DFT results

compound & space group & case & theory & remark & result \\
\hline
4H-SiC & #186 & Al(C) center, 4H, h C site, q=+3, 2 unpaired electrons, Al off-site, akin to an interstitial beside a vacancy & DFT-PBEsol & its small supercell probably lowers the symmetry; from a small supercell, whose images affect the defect strongly & smallest eigenvalue of the on-site force-constant matrix of Al 11.0 eV/Å²; middle eigenvalue of the on-site force-constant matrix of Al 21.0 eV/Å²; on-site spring constant k_max of aluminum in the direction of greatest stiffness 22.2 eV/Å² \\
ZnSe & - & Al(Zn) center, charge state +1 & DFT-PBEsol & - & isotropic on-site force constant of Al 10.0 eV/Å² \\